DFT results

α-Al<sub>2</sub>O<sub>3</sub> in R-3c, substitutional Ir impurity at the Al site (Ir<sub>Al</sub>), charge -3, spin 1/2, about C1 symmetry, nucleus: O with 3 Al at 1.80 to 1.87 Å and 1 Ir at 2.25 Å, 2.25 Å from the atom with the most spin
functional: PBEsol on HSE06 geometries
remark: this charge is never the stable one
a<sub>iso</sub>(¹⁷O): -78.9 MHz
uniaxial hyperfine constant b of the oxygen-17 nucleus (A∥ = a + 2b): -17.1 MHz
net spin within the atom's Voronoi cell: 0.107 electrons

monoclinic HfO<sub>2</sub>, complex formed by a substitutional Sn impurity at the Hf site and an interstitial Cu atom (Sn<sub>Hf</sub>–Cu<sub>i</sub>), charge +2, spin 1/2, about C1 symmetry, nucleus: O with 1 Cu at 1.91 Å and 3 Hf at 2.15 to 2.21 Å, 1.91 Å from the atom with the most spin
functional: DD-PBE0 on HSE06 geometries
a<sub>iso</sub>(¹⁷O): -38.9 MHz
uniaxial hyperfine constant b of the oxygen-17 nucleus (A∥ = a + 2b): -16.8 MHz
oxygen-17 quadrupole coupling constant (QCC): -3.31 MHz
net spin within the atom's Voronoi cell: 0.093 electrons

monoclinic ZrO<sub>2</sub>, substitutional Ni impurity at the Zr site (Ni<sub>Zr</sub>), charge +1, spin 1/2, about C1 symmetry, nucleus: O with 1 Ni at 1.87 Å and 3 Zr at 2.19 to 2.32 Å, 3.8 Å from the atom with the most spin
functional: r²SCAN on HSE06 geometries
remark: a lower, rearranged state exists; in a test radical the isotropic part was over 25% off the all-electron value
a<sub>iso</sub>(¹⁷O): 5.67 MHz
uniaxial hyperfine constant b of the oxygen-17 nucleus (A∥ = a + 2b): 2.94 MHz